DFT results

Task: estimate the r²SCAN+rVV10 result for CaPbS2 (#123).
Answer: ρ_calc 5.22 g/cm³, energy above the convex hull of competing phases 21 meV atom⁻¹ and E_coh 4.42 eV/atom

Task: estimate the r²SCAN+rVV10 result for ordered In1.5Al0.5S3 (#141).
Answer: ρ_calc 4.16 g/cm³ and E_coh 3.89 eV/atom

Task: estimate the r²SCAN+rVV10 result for AlSi2C2N (#36).
Answer: ρ_calc 3.24 g/cm³, energy above the convex hull of competing phases 85 meV atom⁻¹ and E_coh 6.29 eV/atom

Q: What does r2SCAN give for CsCuTe (#148)?
A: The ρ_calc is 4.76 g/cm³, the energy above the convex hull of competing phases is 49 meV atom⁻¹ and the E_coh is 2.98 eV/atom.

Q: What does r2SCAN give for Mn2Sc2O7 (Fd-3m)?
A: The ρ_calc is 4.72 g/cm³, the energy above the convex hull of competing phases is -25 meV atom⁻¹ and the E_coh is 6.00 eV/atom.

Task: estimate the PBEsol result for ThCu6Ga6 (#71).
Answer: ρ_calc 9.06 g/cm³ and electronic DOS g(EF) 0.31 per eV per atom

Task: estimate the r2SCAN result for K-beta-alumina (KAl11O17).
Answer: ρ_calc 3.27 g/cm³, energy above the convex hull of competing phases -11 meV atom⁻¹ and E_coh 6.31 eV/atom
As measured, it has a density of 3.3 g/cm³ (β-alumina).

Q: What does r²SCAN+rVV10 give for B4As3S4 (#147)?
A: The ρ_calc is 3.33 g/cm³, the energy above the convex hull of competing phases is 16 meV atom⁻¹ and the E_coh is 4.58 eV/atom.